* pristine Ru(0001), reaction Hf(OtBu)4 → C16H35HfO4* + H* (by C-H scission; Hf(OtBu)4 = tetrakis(tert-butoxo)hafnium) at a full inhibitor layer of butylphosphonic acid (bound by BuPO3H2 → PC4H10O3* + ½ H2; 5.7 per nm²), in-plane cell area 1.57 nm², pressure of the gas 10 Pa: transition-state theory on rev-vdW-DF2//r2SCAN+rVV10 (remark: not checked against measurements; a surface atom is drawn up, over an unknown barrier; from a constrained structure, not a true saddle; its electronic state is in doubt; the reference layer relaxed to a lower form; with estimated vibrations) log10 k_fwd (k_fwd in s⁻¹, adsorbed reactant) at 250 °C -76.1